compound, symmetry, theory, mean atomic volume [Å3/atom]
orthorhombic Ta2Ni3PdAu2, C222, EAM (force field), 14.8